Simulation summary

Formula  Space group  experimental value  Theory  Result
ScGaS3  Pnma, #62  -  r²SCAN shifted to the HSE06 gap  refractive index along the a axis at 589 nm 2.46; nb(589 nm) 2.55; index of refraction along c at a wavelength of 589 nm 2.44
K3TlPu2Se6  C2/m, #12  -  r²SCAN+rVV10 shifted to the HSE06 gap  RI at 589 nm (vibration direction 6° from a) 2.15; nb(589 nm) 2.55; refractive index at 589 nm nearly normal to the ab plane 2.53
Al2AmSe4  Cccm, #66  -  r²SCAN+rVV10 shifted to the HSE06 gap  refractive index along the a axis at 589 nm 2.59; nb(589 nm) 2.55; index of refraction along c at a wavelength of 589 nm 2.53
C14H10HgN6S2  C2/c, #15  -  r²SCAN+rVV10 shifted to the HSE06 gap  RI at 589 nm (24° from the c axis) 1.85; RI at 589 nm (vibration direction 30° from a) 2.04; nb(589 nm) 2.10
CaLaAgTe2Se  Cmcm, #63  -  r²SCAN+rVV10 shifted to the HSE06 gap  refractive index along the a axis at 589 nm 3.43; nb(589 nm) 3.57; index of refraction along c at a wavelength of 589 nm 3.23
Sr2SnS4  P2_1/m, #11  -  r²SCAN+rVV10 shifted to the HSE06 gap  nb(589 nm) 2.28; RI at 589 nm (vibration direction 3° from a) 2.31; refractive index at 589 nm nearly normal to the ab plane 2.33
Ba2HoPaSb4  P2/m, #10  -  r²SCAN+rVV10 shifted to the HSE06 gap  RI at 589 nm (vibration direction 3° from a) 2.79; nb(589 nm) 3.39; refractive index at 589 nm nearly normal to the ab plane 3.25
C24H28O11S2  C2, #5  -  r²SCAN+rVV10 shifted to the HSE06 gap  RI at 589 nm (24° from the c axis) 1.59; nb(589 nm) 1.67; RI at 589 nm (vibration direction 26° from a) 1.76
Tl3Pb2NbS6  C2/m, #12  -  r²SCAN+rVV10 shifted to the HSE06 gap  RI at 589 nm (vibration direction 35° from a) 3.74; nb(589 nm) 3.86; RI at 589 nm (17° from the c axis) 4.02
NaPH  P1, #1  -  r²SCAN shifted to the HSE06 gap  principal refractive index at 589 nm (38° from b) 2.00; RI at 589 nm (vibration direction 14° from a) 2.05; principal refractive index at 589 nm (54° from b) 2.31
KYTeS  R3m, #160  -  r²SCAN+rVV10 shifted to the HSE06 gap  refractive index for 589 nm light polarised normal to the c axis 2.67; index of refraction along c at a wavelength of 589 nm 2.41
In2NbCl6  P2_1/c, #14  -  r²SCAN+rVV10 shifted to the HSE06 gap  RI at 589 nm (5° from the c axis) 1.95; nb(589 nm) 2.24; refractive index (589 nm, nearly ⊥ bc plane) 2.50
Cs2CdThO4  P2/m, #10  -  r²SCAN shifted to the HSE06 gap  refractive index at 589 nm nearly normal to the ab plane 1.95; RI at 589 nm (vibration direction 6° from a) 2.01; nb(589 nm) 2.03
CaSc2VO6  P1, #1  -  r²SCAN+U shifted to the HSE06 gap  RI at 589 nm (49° from the c axis) 2.05; principal refractive index at 589 nm (17° from b) 2.07; RI at 589 nm (vibration direction 25° from a) 2.16
Na3Ca2MoO6  C2/m, #12  -  r²SCAN+U shifted to the HSE06 gap  refractive index at 589 nm nearly normal to the ab plane 1.97; RI at 589 nm (vibration direction 10° from a) 2.18; nb(589 nm) 2.23
Tl2InPu3O12  C2, #5  -  r²SCAN shifted to the HSE06 gap  RI at 589 nm (22° from the c axis) 2.32; RI at 589 nm (vibration direction 54° from a) 2.42; nb(589 nm) 3.30
GeSe  I4/m, #87  GeSe (Pnma): refractive index = 4.25 (at 589 nm)  r²SCAN+rVV10 shifted to the HSE06 gap  refractive index for 589 nm light polarised normal to the c axis 4.26; index of refraction along c at a wavelength of 589 nm 6.53
Li3Ni4SbO8  C2/m, #12  -  r²SCAN+U shifted to the HSE06 gap  RI at 589 nm (vibration direction 25° from a) 2.00; nb(589 nm) 2.02; RI at 589 nm (60° from the c axis) 2.05
Cu2InAlSeS3  P1, #1  -  r²SCAN shifted to the HSE06 gap  refractive index at 589 nm nearly normal to the ab plane 2.83; RI at 589 nm (vibration direction 14° from a) 2.86; principal refractive index at 589 nm (17° from b) 2.88
KTlCaCl6  P-31c  -  r²SCAN+rVV10 shifted to the HSE06 gap  refractive index for 589 nm light polarised normal to the c axis 1.79; index of refraction along c at a wavelength of 589 nm 1.77
CaBi2NiO6  P2_1/c, #14  -  r²SCAN+U shifted to the HSE06 gap  RI (λ = 589 nm, ⊥ ab plane) 2.89; nb(589 nm) 3.12; refractive index along the a axis at 589 nm 3.25
KMnHP3O10  C2/c, #15  -  r²SCAN+U shifted to the HSE06 gap  refractive index (589 nm, nearly ⊥ bc plane) 1.55; nb(589 nm) 1.66; RI at 589 nm (6° from the c axis) 1.69
KCuF6  R-3m, #166  -  r²SCAN shifted to the HSE06 gap  refractive index for 589 nm light polarised normal to the c axis 2.17; index of refraction along c at a wavelength of 589 nm 2.27
BeGeSb2  I-42d  -  r²SCAN+rVV10 shifted to the HSE06 gap  refractive index for 589 nm light polarised normal to the c axis 4.72; index of refraction along c at a wavelength of 589 nm 4.27